[r²SCAN+U] Ca2Mn3O8 (C2/m): rms displacement u_rms of Ca along [100] at T = 298 K = 0.070 Å, b-axis RMS displacement of Ca at 298 K = 0.075 Å, root mean square atomic displacement (Ca, ∥ c, 298 K) = 0.076 Å, rms displacement u_rms of Mn along [100] at T = 298 K = 0.062 Å, b-axis RMS displacement of Mn at 298 K = 0.059 Å, root mean square atomic displacement (Mn, ∥ c, 298 K) = 0.056 Å
[r²SCAN+rVV10] K6MnSe4 (P63mc): root mean square atomic displacement (K, ∥ c, 298 K) = 0.169 Å, rms displacement of K perpendicular to c at 298 K = 0.155 Å, root mean square atomic displacement (Mn, ∥ c, 298 K) = 0.132 Å, rms displacement of Mn perpendicular to c at 298 K = 0.118 Å, root mean square atomic displacement (Se, ∥ c, 298 K) = 0.142 Å, rms displacement of Se perpendicular to c at 298 K = 0.131 Å
[r²SCAN+rVV10] Ba4SrS5 (Immm): rms displacement u_rms of Ba along [100] at T = 298 K = 0.096 Å, b-axis RMS displacement of Ba at 298 K = 0.096 Å, root mean square atomic displacement (Ba, ∥ c, 298 K) = 0.097 Å, rms displacement u_rms of Sr along [100] at T = 298 K = 0.097 Å, b-axis RMS displacement of Sr at 298 K = 0.109 Å, root mean square atomic displacement (Sr, ∥ c, 298 K) = 0.096 Å
[r2SCAN] Tl2PbCu(NO2)6 (Fmmm): rms displacement u_rms of O along [100] at T = 298 K = 0.160 Å, b-axis RMS displacement of O at 298 K = 0.155 Å, root mean square atomic displacement (O, ∥ c, 298 K) = 0.171 Å
[r2SCAN] Sc4As3S (Cmmm): rms displacement u_rms of S along [100] at T = 298 K = 0.078 Å, b-axis RMS displacement of S at 298 K = 0.075 Å, root mean square atomic displacement (S, ∥ c, 298 K) = 0.079 Å
[r2SCAN] Dy2OS2 (P21/c): rms displacement u_rms of Dy along [100] at T = 298 K = 0.076 Å, b-axis RMS displacement of Dy at 298 K = 0.074 Å, root mean square atomic displacement (Dy, ∥ c, 298 K) = 0.075 Å, rms displacement u_rms of O along [100] at T = 298 K = 0.077 Å, b-axis RMS displacement of O at 298 K = 0.077 Å, root mean square atomic displacement (O, ∥ c, 298 K) = 0.078 Å
[r2SCAN] Ca5N2Se2 (C2/m): rms displacement u_rms of Se along [100] at T = 298 K = 0.091 Å, b-axis RMS displacement of Se at 298 K = 0.090 Å, root mean square atomic displacement (Se, ∥ c, 298 K) = 0.112 Å
[r2SCAN] Na6CoSe4 (P63mc): root mean square atomic displacement (Na, ∥ c, 298 K) = 0.165 Å, rms displacement of Na perpendicular to c at 298 K = 0.155 Å, root mean square atomic displacement (Co, ∥ c, 298 K) = 0.121 Å, rms displacement of Co perpendicular to c at 298 K = 0.113 Å, root mean square atomic displacement (Se, ∥ c, 298 K) = 0.132 Å, rms displacement of Se perpendicular to c at 298 K = 0.124 Å
[r2SCAN] BaSb2B4O12 (C2/c): rms displacement u_rms of Ba along [100] at T = 298 K = 0.090 Å, b-axis RMS displacement of Ba at 298 K = 0.088 Å, root mean square atomic displacement (Ba, ∥ c, 298 K) = 0.155 Å, rms displacement u_rms of Sb along [100] at T = 298 K = 0.058 Å, b-axis RMS displacement of Sb at 298 K = 0.057 Å, root mean square atomic displacement (Sb, ∥ c, 298 K) = 0.069 Å
[r²SCAN+U] vanadium dioxide (VO2) (C2/m): rms displacement u_rms of V along [100] at T = 298 K = 0.061 Å, b-axis RMS displacement of V at 298 K = 0.060 Å, root mean square atomic displacement (V, ∥ c, 298 K) = 0.058 Å, rms displacement u_rms of O along [100] at T = 298 K = 0.075 Å, b-axis RMS displacement of O at 298 K = 0.081 Å, root mean square atomic displacement (O, ∥ c, 298 K) = 0.080 Å
[r2SCAN] CuAu2F8 (P21/c): rms displacement u_rms of F along [100] at T = 298 K = 0.131 Å, b-axis RMS displacement of F at 298 K = 0.129 Å, root mean square atomic displacement (F, ∥ c, 298 K) = 0.146 Å
[r2SCAN] Cs2HAsO4·2H2O (P21/c): rms displacement u_rms of Cs along [100] at T = 298 K = 0.177 Å, b-axis RMS displacement of Cs at 298 K = 0.155 Å, root mean square atomic displacement (Cs, ∥ c, 298 K) = 0.185 Å, rms displacement u_rms of H along [100] at T = 298 K = 0.197 Å, b-axis RMS displacement of H at 298 K = 0.191 Å, root mean square atomic displacement (H, ∥ c, 298 K) = 0.209 Å
[r2SCAN] Hf7ZrO16 (P1): rms displacement u_rms of O along [100] at T = 298 K = 0.069 Å, b-axis RMS displacement of O at 298 K = 0.069 Å, root mean square atomic displacement (O, ∥ c, 298 K) = 0.067 Å
[r2SCAN] Sr4HfZr3O12 (P-1): rms displacement u_rms of Sr along [100] at T = 298 K = 0.083 Å, b-axis RMS displacement of Sr at 298 K = 0.089 Å, root mean square atomic displacement (Sr, ∥ c, 298 K) = 0.086 Å, rms displacement u_rms of Hf along [100] at T = 298 K = 0.056 Å, b-axis RMS displacement of Hf at 298 K = 0.056 Å, root mean square atomic displacement (Hf, ∥ c, 298 K) = 0.057 Å
[r2SCAN] CaH2P4O12 (P21/c): rms displacement u_rms of Ca along [100] at T = 298 K = 0.104 Å, b-axis RMS displacement of Ca at 298 K = 0.091 Å, root mean square atomic displacement (Ca, ∥ c, 298 K) = 0.098 Å, rms displacement u_rms of H along [100] at T = 298 K = 0.174 Å, b-axis RMS displacement of H at 298 K = 0.154 Å, root mean square atomic displacement (H, ∥ c, 298 K) = 0.166 Å
[r2SCAN] CuGaGeS4 (I-4): root mean square atomic displacement (S, ∥ c, 298 K) = 0.094 Å, rms displacement of S perpendicular to c at 298 K = 0.093 Å